Compound & Space group & Case & Functional & Remark & Result \\
\hline
MoNiP$_2$ & No. 194 & electrons & r²SCAN+SOC & The undoped crystal's own electrons and holes change the coefficient by 10 μV/K or more up to 10²¹ per cm³ at 300 K, up to 10²¹ at 600 K and up to 10²¹ at 900 K, and the second set's often at heavier doping and lower temperature too. Those values hang on the overlap, and on giving electrons and holes the same relaxation time. r2SCAN can close a real gap. HSE06 gives these bands no gap & Seebeck coefficient at 600 K (doping 1e+18 per cm³) -3 μV/K; Seebeck coefficient at 600 K (doping 1e+19 per cm³) -3 μV/K; Seebeck coefficient at 600 K (doping 1e+20 per cm³) -4 μV/K; Seebeck coefficient at 600 K (doping 1e+21 per cm³) -6 μV/K \\
Ba(SCN)Cl & P21/m & at 300 K & DFT (r2SCAN) & - & frequency below which heat is carried (90%) 106 cm-1 \\
LiPb(CO$_3$)$_2$ & No. 148 & - & r²SCAN shifted to the HSE06 gap & - & refractive index at 589 nm 1.84; birefringence at 589 nm 0.279; onset of direct absorption at 1 per μm 1.21 eV \\
Sm$_3$Os & No. 62 & - & DFT (r2SCAN) & - & field gradient Vzz (Os) 14.2 ×10²¹ V/m²; field gradient's asymmetry (Os) 0.28; quadrupole coupling size (Os) 294 MHz; highest NQR line (Os) 149 MHz \\
La$_{12}$Co$_6$Ga & No. 204 & - & r²SCAN+SOC & - & magnetic anisotropy constant 0.049 MJ/m³; magnetic anisotropy energy 0.027 meV per magnetic atom \\
quartz-type germanium dioxide & - & Y substitutional on Ge neighboring a P substitutional on Ge & PBE0 & the host may rearrange around P_Ge–Y_Ge(+2); Y_Ge can rearrange into a lower defect; the host may rearrange around Y_Ge(+1) & binding energy (positive if they attract) (P_Ge(+1) + Y_Ge(+1) → P_Ge–Y_Ge(+2)) 0.31 eV \\
chalcopyrite BeSnAs2 & I-42d & Sn vacancy & hybrid DFT (HSE06) & further charges may be stable & transition level above valence band (+1/0) 0.04 eV; transition level below conduction band (+1/0) 1.29 eV \\
Rh$_6$Ir$_2$Cu & No. 12 & 193Ir Mössbauer spectrum & DFT (r2SCAN) & - & quadrupole splitting (Ir) -0.64 mm/s; field gradient Vzz (Ir) -3.96 ×10²¹ V/m²; field gradient's asymmetry (Ir) 0.58 \\